DFT results

* FeNiLuO$_4$ [R3m, no. 160]: PET-OMat-S (machine-learned potential) elastic constant C44 67.35 GPa, Poisson's ratio (Hill average) 0.341, longitudinal speed of sound in a polycrystal 5.715 km/s, transverse speed of sound in a polycrystal 2.809 km/s, elastic Debye temperature 406.8 K
* As$_2$S$_3$, two-dimensional (2D) nanosheet, same cell size and shape as As$_2$Se$_3$: PBE0@PBE electron affinity 4.5 eV
* Sn$_2$PbAu$_2$Zn [R3m, no. 160]: DFT (LDA) density of states within about 0.2 eV of the Fermi level 0.367 states/eV per atom
* Eu12Fe6Au [Im-3]: PBE+U lattice constant a 10.51 Å
* Ru2NbVN4 [Cm], -1.2% biaxial strain in the (001) plane: rev-vdW-DF2 density of states within about 0.2 eV of the Fermi level 0.498 states/eV per atom
* MgZnSSe [R3m]: DFT-PBE calculated smallest direct gap 1.693 eV
* Ni$_5$Co$_4$Fe$_2$Mn [Pmmm, no. 47]: r²SCAN+rVV10 volume 11 Å³ per atom
* In$_2$Y$_3$N$_5$ [R$\bar{3}$m, no. 166]: MACE-MPA-0 (machine-learned potential) volume 14 Å³ per atom
* MoSSe [P$\bar{6}$m2, no. 187], biaxially strained by +3.6% in the (0001) plane: PET-OMAD-S+D3(BJ) (machine-learned potential) volume 18 Å³ per atom
* BiCo$_4$B$_3$O$_{10}$ [Cm, no. 8]: DFT-r2SCAN largest spin moment on one atom 2.700 μB
* HfSnO$_4$ [Cmmm, no. 65]: PBE0@PBE calculated band gap 4.7 eV
* TeMoO$_6$ [P4/mmm, no. 123]: CHGNet 0.3.0 (machine-learned potential) volume 14 Å³ per atom
* diamond-cubic Ge [Fd$\bar{3}$m, no. 227]: GFN1-xTB (tight binding) (remark: without LO-TO splitting) highest zone-center phonon 228 cm⁻¹; vs lab value: highest zone-centre phonon = 301 cm⁻¹ (diamond type, Raman scattering)
* ordered Sc$_{0.5}$In$_{0.5}$N [P4/mmm, no. 123]: DFT-PBE lattice constant a 3.255 Å, lattice constant c 4.655 Å, density 6.323 g/cm³, mean distance to the nearest neighbour 2.301 Å
* AlGaInP$_3$ [Cm, no. 8], (100)-plane biaxial strain: +1.6%, cell clamped out of plane: DFT-PBEsol electron effective mass 0.11 electron masses
* zincblende NbN [F$\bar{4}$3m, no. 216]: DFT-r2SCAN calculated band gap 0.0 eV; vs lab value: NbN (phase not stated): band gap = 0 eV (a metal, no gap)
* Mg$_3$PAs [Cmme, no. 67], biaxially strained by -3% in the (100) plane: HSE06@PBE calculated smallest direct gap 1.544 eV
* hcp Cu [P6$_3$/mmc, no. 194]: DFT-r2SCAN (remark: without LO-TO splitting) highest zone-center phonon 254 cm⁻¹
* ScGa2AlO6 [R3]: DFT-PBE calculated band gap 3.8 eV
* Sc$_2$CS [P3m1, no. 156]: PET-OMAD-S (machine-learned potential) elastic constant C44 14.10 GPa, Poisson's ratio (Hill average) 0.404, longitudinal speed of sound in a polycrystal 6.009 km/s, transverse speed of sound in a polycrystal 2.412 km/s, elastic Debye temperature 302.2 K
* NbVS$_4$ [P$\bar{6}$m2, no. 187], biaxially strained by -2.4% in the (0001) plane: vdW-DF-cx magnetic moment 0.2 μB per atom
* ordered VS$_{0.5}$Se$_{1.5}$ [P3m1, no. 156]: DFT-HSE06 magnetic moment 0.3 μB per atom
* NbPb2C2Sn [Imm2], at 3 GPa: DFT-PBEsol volume 19 Å³ per atom
* Y2SiGeO7 [Cm], -3% uniaxial strain along [010]: DFT-PBEsol volume 13 Å³ per atom
* BaCaMg₂O₄ [P4/mmm]: DFT-PBE volume 15 Å³ per atom
* RuZrSr$_3$O$_7$ [I4mm, no. 107], at 4 GPa: DFT-r2SCAN magnetic moment 0.2 μB per atom
* Nb$_2$Sc [P6$_3$/mmc, no. 194]: DFT-PBEsol volume 19 Å³ per atom
* ordered SnS$_{1.5}$Se$_{0.5}$ [P3m1, no. 156]: PBE+D3(BJ) formation energy -0.5 eV per atom
* SiO$_2$ [I4/mmm, no. 139], at 12 GPa: DFT-PBEsol electron effective mass 0.63 electron masses; vs lab value: SiO2 (amorphous): electron mass = 0.5 m_e (film, tunnelling effective mass, thermally grown thin oxide, Fowler-Nordheim tunnelling)
* ordered LiMg$_{0.5}$Cd$_{0.5}$ [P6$_3$/mmc, no. 194]: PET-MAD-S 1.6 (machine-learned potential) (remark: without LO-TO splitting) highest zone-center phonon 375 cm⁻¹
* willemite-II Si$_3$N$_4$ [I$\bar{4}$3d, no. 220], strained +2.25% in shear between [001] and [110]: DFT-PBE lowest optical phonon at the zone centre (negative if imaginary) 275.5 cm⁻¹, mean electronic relative permittivity 4.697, long-wavelength refractive index (mean over directions) 2.167; vs lab value: unstrained Si3N4 (amorphous): electronic permittivity = 3.8; unstrained Si3N4 (phase not stated): refractive index = 2 (at 500 nm)
* TlBiTe2 [R-3m]: SevenNet-l3i5 (machine-learned potential) (remark: without LO-TO splitting) highest zone-center phonon 106 cm⁻¹